First-principles data

## BeIn$_2$S$_{12}$Si$_5$ (P1)
r²SCAN results
average volume per atom: 22.1 Å3/atom

## Au5SbS4 (P-1)
r2SCAN+rVV10 results
average volume per atom: 23.1 Å3/atom